First-principles data

According to r2SCAN molecular dynamics, the recoil ejection of HfF from the surface of amorphous HfO2 slab, bare before 0.8 HF per nm² were added (outward momentum normal to the surface imparted to the entire HfF moiety, attached via 5 Hf–O bonds with its Hf lying 2.00 Å beneath the topmost atom, 1.19 nm² simulation cell, 0 K) (remark: not checked against measurements; a learned potential made the glass) has an outward kinetic energy left to the HfFO2 once it has escaped (estimated after a recoil of 27.29 eV) of 2.97 eV.
According to DFT-r2SCAN, the C_i–Sn_C complex in diamond (C) (charge -2, Cs symmetry, local vibrational mode: the 4th highest of 6 found about its light atoms, mostly of atoms other than the defect's C) (remark: the defect has a further local mode, which wasn't calculated) has an isotope shift of the harmonic wavenumber (¹³C in place of ¹²C at a C 1.32 Å from the defect's C) of -26.2 cm-1.